DFT results

monoclinic BiMoS (space group C2/m, monoclinic) by r2SCAN+rVV10 → modulus of rigidity 37.9 GPa, Young's modulus (Y) 94.3 GPa, Poisson coefficient 0.24, density 8.51 g/cm3, bulk modulus B 55.3 GPa, A^U 1.6
hexagonal Ag2Al (space group P-62m, hexagonal) by DFT (r2SCAN) → modulus of rigidity 40.2 GPa, Young's modulus (Y) 107 GPa, Poisson coefficient 0.34, density 8.17 g/cm3, bulk modulus B 109 GPa, A^U 0.34 [experimental value: Ag2Al (Mg type (hP2), P63/mmc): density = 8.12 g/cm³]
triclinic MgV5O12 (space group P1, triclinic) by r2SCAN+U → modulus of rigidity 66.9 GPa, Young's modulus (Y) 171 GPa, Poisson coefficient 0.28, density 4.11 g/cm3, bulk modulus B 124 GPa, A^U 0.29
hexagonal BaCo2In9 (space group P6/mmm, hexagonal) by DFT (r2SCAN) → modulus of rigidity 36.6 GPa, Young's modulus (Y) 92.1 GPa, Poisson coefficient 0.26, density 7.59 g/cm3, bulk modulus B 63.4 GPa, A^U 0.06
monoclinic HfZrTi2N4 (space group P2/m, monoclinic) by DFT (r2SCAN) → modulus of rigidity 174 GPa, Young's modulus (Y) 429 GPa, Poisson coefficient 0.24, density 8.18 g/cm3, bulk modulus B 272 GPa, A^U 0.19
hexagonal CaRh6Ge3Sb (space group P-6m2, hexagonal) by DFT (r2SCAN) → modulus of rigidity 69.7 GPa, Young's modulus (Y) 185 GPa, Poisson coefficient 0.32, density 9.33 g/cm3, bulk modulus B 175 GPa, A^U 0.14
Ca2ScTaO6 (space group P21/c) by DFT (r2SCAN) → modulus of rigidity 98.1 GPa, Young's modulus (Y) 247 GPa, Poisson coefficient 0.26, density 5.48 g/cm3, bulk modulus B 169 GPa, A^U 0.05
triclinic SrZnSn(PO4)2 (space group P-1, triclinic) by DFT (r2SCAN) → modulus of rigidity 25.5 GPa, Young's modulus (Y) 63.8 GPa, Poisson coefficient 0.25, density 4.11 g/cm3, bulk modulus B 38.1 GPa, A^U 1.2
tetragonal RbCu4Se3 (space group P4/mmm, tetragonal) by DFT (r2SCAN) → modulus of rigidity 17.1 GPa, Young's modulus (Y) 45.5 GPa, Poisson coefficient 0.33, density 5.94 g/cm3, bulk modulus B 44.6 GPa, A^U 0.91
orthorhombic W2Ir2PtB5 (space group Imm2, orthorhombic) by DFT (r2SCAN) → modulus of rigidity 163 GPa, Young's modulus (Y) 416 GPa, Poisson coefficient 0.27, density 15.4 g/cm3, bulk modulus B 305 GPa, A^U 0.07
tetragonal Ca2Ag3InSn4 (space group P-4m2, tetragonal) by DFT (r2SCAN) → modulus of rigidity 22.3 GPa, Young's modulus (Y) 59.4 GPa, Poisson coefficient 0.33, density 6.58 g/cm3, bulk modulus B 58.2 GPa, A^U 0.38
Ba7Nb6O21 (space group R-3m) by DFT (r2SCAN) → modulus of rigidity 71.3 GPa, Young's modulus (Y) 182 GPa, Poisson coefficient 0.28, density 6.37 g/cm3, bulk modulus B 136 GPa, A^U 0.23
monoclinic Ag5SbO4 (space group C2/m, monoclinic) by DFT (r2SCAN) → modulus of rigidity 19.0 GPa, Young's modulus (Y) 53.8 GPa, Poisson coefficient 0.41, density 8.49 g/cm3, bulk modulus B 102 GPa, A^U 8.4
Ca3Cu7Al2 (space group R-3m) by DFT (r2SCAN) → modulus of rigidity 30.5 GPa, Young's modulus (Y) 81.3 GPa, Poisson coefficient 0.33, density 5.19 g/cm3, bulk modulus B 79.9 GPa, A^U 0.59
cubic LiGaRh4O8 (space group F-43m, cubic) by DFT (r2SCAN) → modulus of rigidity 63.0 GPa, Young's modulus (Y) 169 GPa, Poisson coefficient 0.34, density 6.73 g/cm3, bulk modulus B 174 GPa, A^U 0.00
monoclinic Rb3MnO3 (space group P21/c, monoclinic) by r2SCAN+U → modulus of rigidity 16.4 GPa, Young's modulus (Y) 43.0 GPa, Poisson coefficient 0.31, density 4.19 g/cm3, bulk modulus B 38.2 GPa, A^U 0.58
cubic BaInO3 (space group Pm-3m, cubic) by DFT (r2SCAN) → modulus of rigidity 46.0 GPa, Young's modulus (Y) 122 GPa, Poisson coefficient 0.33, density 6.58 g/cm3, bulk modulus B 118 GPa, A^U 0.97
Mg2Cu5Zn (space group P4/mmm) by DFT (r2SCAN) → modulus of rigidity 34.2 GPa, Young's modulus (Y) 92.8 GPa, Poisson coefficient 0.36, density 6.77 g/cm3, bulk modulus B 107 GPa, A^U 9.7
tetragonal Mg9In2Sn (space group P4/mmm, tetragonal) by DFT (r2SCAN) → modulus of rigidity 23.9 GPa, Young's modulus (Y) 61.1 GPa, Poisson coefficient 0.28, density 3.53 g/cm3, bulk modulus B 45.6 GPa, A^U 0.01
orthorhombic BaSrRh2In4 (space group Amm2, orthorhombic) by DFT (r2SCAN) → modulus of rigidity 25.6 GPa, Young's modulus (Y) 65.9 GPa, Poisson coefficient 0.29, density 7.36 g/cm3, bulk modulus B 46.2 GPa, A^U 1.6
monoclinic Ca2TiTaO6 (space group P21/m, monoclinic) by r2SCAN+U → modulus of rigidity 91.1 GPa, Young's modulus (Y) 232 GPa, Poisson coefficient 0.27, density 5.64 g/cm3, bulk modulus B 169 GPa, A^U 0.19
orthorhombic LaAg5Al2 (space group Immm, orthorhombic) by DFT (r2SCAN) → modulus of rigidity 23.6 GPa, Young's modulus (Y) 64.6 GPa, Poisson coefficient 0.37, density 7.54 g/cm3, bulk modulus B 81.4 GPa, A^U 2.0
rhombohedral Ta3P6TeO24 (space group R3, rhombohedral) by DFT (r2SCAN) → modulus of rigidity 27.3 GPa, Young's modulus (Y) 69.7 GPa, Poisson coefficient 0.28, density 4.19 g/cm3, bulk modulus B 50.0 GPa, A^U 1.3
Co3NiB4 (space group Pm) by DFT (r2SCAN) → modulus of rigidity 151 GPa, Young's modulus (Y) 390 GPa, Poisson coefficient 0.29, density 7.56 g/cm3, bulk modulus B 311 GPa, A^U 0.31
tetragonal Hf2RuSi2 (space group P4/mbm, tetragonal) by DFT (r2SCAN) → modulus of rigidity 99.2 GPa, Young's modulus (Y) 253 GPa, Poisson coefficient 0.28, density 10.6 g/cm3, bulk modulus B 189 GPa, A^U 0.66
monoclinic C9H17NO6 (space group P21, monoclinic) by r2SCAN+rVV10 → modulus of rigidity 8.7 GPa, Young's modulus (Y) 22.9 GPa, Poisson coefficient 0.32, density 1.54 g/cm3, bulk modulus B 20.0 GPa, A^U 3.2
tetragonal Sc3CuAg2 (space group P4/mmm, tetragonal) by DFT (r2SCAN) → modulus of rigidity 37.8 GPa, Young's modulus (Y) 99.6 GPa, Poisson coefficient 0.32, density 6.06 g/cm3, bulk modulus B 91.1 GPa, A^U 0.48
Rb2Li14Pb3O14 (space group Immm) by DFT (r2SCAN) → modulus of rigidity 45.6 GPa, Young's modulus (Y) 115 GPa, Poisson coefficient 0.26, density 4.98 g/cm3, bulk modulus B 79.0 GPa, A^U 0.15
Mg8Pt2Sn (space group C2/m) by DFT (r2SCAN) → modulus of rigidity 26.5 GPa, Young's modulus (Y) 68.8 GPa, Poisson coefficient 0.30, density 5.30 g/cm3, bulk modulus B 54.6 GPa, A^U 1.3
anti-Ruddlesden–Popper Ca4Bi2O by r2SCAN+rVV10 → modulus of rigidity 34.7 GPa, Young's modulus (Y) 85.0 GPa, Poisson coefficient 0.22, density 5.40 g/cm3, bulk modulus B 51.1 GPa, A^U 0.19
monoclinic Ca8Ga2Ge (space group C2/m, monoclinic) by DFT (r2SCAN) → modulus of rigidity 17.8 GPa, Young's modulus (Y) 44.0 GPa, Poisson coefficient 0.23, density 2.64 g/cm3, bulk modulus B 26.2 GPa, A^U 1.5
monoclinic MnPdCu4 (space group C2/m, monoclinic) by DFT (r2SCAN) → modulus of rigidity 54.0 GPa, Young's modulus (Y) 145 GPa, Poisson coefficient 0.34, density 9.10 g/cm3, bulk modulus B 151 GPa, A^U 1.7